Compound	Space group	Functional	Remark	ΔH_f [eV/atom]
Ra3SrO4	Cmmm	r²SCAN	-	-2.59
V2MoRu	Fm-3m	rSCAN	-	-0.31
Ti₂Te₅S	Pm, no. 6	LDA	doubtful: it includes the strain energy of another functional's geometry	-0.61
Pd₅Sn	R32, no. 155	optB88-vdW	-	-0.31